Calculated properties

Formula; Case; Method; Remark; Result
N substituting for O, with H added, near the a-HfO2/a-InGa3Zn2O8 interface; within non-crystalline InGa3Zn2O8, 2.3 Å from interface no. 1; HSE06; "one site in one model; a metastable level; the glass itself may hold the carrier; this method missed its lab check"; "(+2/+1) charge transition level above the a-InGa3Zn2O8 VBM 2.26 eV; (+1/0) charge transition level above the a-InGa3Zn2O8 VBM 0.97 eV"
N on O's site with added H near the interface of amorphous Al2O3 on amorphous InGa3Zn2O8; 6.3 Å into the amorphous InGa3Zn2O8 from interface 1; HSE06; "one site in one model; a metastable level; this method missed its lab check"; (+1/0) charge transition level above the a-InGa3Zn2O8 VBM 1.52 eV